According to hybrid DFT (HSE06), Al1 Co1 Ru1 Zr1 in F-43m (remark: doubtful: the cell isn't fully relaxed) has a computed bandgap of 0.56 eV. According to hybrid DFT (HSE06), Cr1 Pd1 Se4 in P2/m (ferromagnetic configuration) has a computed bandgap of 0.00 eV. According to DFT (r2SCAN), Ag3 P11 in Cm (under biaxial strain of +2% in the (100) plane) has a computed bandgap of 1.07 eV. At the hybrid DFT (HSE06) level, F6 Hg1 Mo1 in R-3 shows a computed bandgap of 0.98 eV. According to DFT (r2SCAN), Na1 O8 P3 in C2/m (-1% strain applied along the [001] axis) has a computed bandgap of 5.44 eV. At the DFT (PBEsol) level, Pb2 S3 in C2/c shows a computed bandgap of 0.59 eV. At the PBEsol+U level, Ba2 Ni1 O6 U1 in Fm-3m shows a computed bandgap of 1.42 eV. At the evGW0@r2SCAN level, stannite Cu2ZnSiTe4 in I-42m (+1.5% biaxial strain in the (110) plane) shows a computed bandgap of 0.66 eV. When unstrained Cu2ZnSiTe4 (tetragonal, I-42m) is measured, the band gap is 1.47 eV. At the LAK level, Al5 Pt3 Ti1 in Imm2 shows a computed bandgap of 0.00 eV. At the DFT (r2SCAN) level, Cu1 Mn1 Ni6 in P4/mmm shows a computed bandgap of 0.00 eV. At the hybrid DFT (HSE06) level, SrLi6F8 in R-3 shows a computed bandgap of 9.83 eV. At the hybrid DFT (HSE06) level, Co6 Si5 Ti1 in Cmmm (at 6 gigapascals) shows a computed bandgap of 0.00 eV. At the GW (G₀W₀@HSE06) level, Ag1 Al1 Mg1 Se3 in Cm (-1% strain applied along the [010] axis) shows a computed bandgap of 2.39 eV. According to hybrid DFT (HSE06), pyrochlore lanthanum stannate (under uniaxial strain of +3% in the [110] direction, other dimensions fixed) has a computed bandgap of 4.14 eV. When unstrained La2Sn2O7 (pyrochlore, Fd-3m) is measured, the band gap is 4.5 eV. At the HSE12 level, Hf2 S3 in C2/m shows a computed bandgap of 0.00 eV. At the HSE12s level, Al2 B6 Zn1 in P6/mmm (P6/mmm chemical order, 42% hetero-pairs) shows a computed bandgap of 0.00 eV. At the vdW-DF-C09 level, Ni2 Sb1 Zr1 in Fm-3m shows a computed bandgap of 0.00 eV. According to hybrid DFT (HSE06), CaCuAuGeS4 in C2 has a computed bandgap of 1.16 eV. According to hybrid DFT (HSE06), Al1 As2 Ga1 In2 P2 in P1 has a computed bandgap of 1.39 eV. At the hybrid DFT (HSE06) level, Fe2 Sb3 in R-3c (under biaxial strain of -1.5% in the (0001) plane) shows a computed bandgap of 0.00 eV. At the DD-PBE0 level, zinc blende aluminum nitride (at 3 gigapascals) shows a computed bandgap of 5.04 eV. Experiment gives AlN (zinc blende, F-43m) at ambient pressure a band gap of 5.34 eV (indirect). At the DFT-LDA level, B2 Ga3 Sb5 in I-4m2 (at the lattice parameters of Al3B2Sb5) (remark: doubtful: the gap is so narrow that the bands may be crossed or inverted) shows a computed bandgap of 0.07 eV. According to DFT (r2SCAN), HfIr6Sn in Cmmm (P4/mmm order) has a computed bandgap of 0.00 eV. According to rev-vdW-DF2, anatase titanium dioxide in I41/amd has a computed bandgap of 2.04 eV. When it is measured, the band gap is 3.2 eV (anatase, bulk).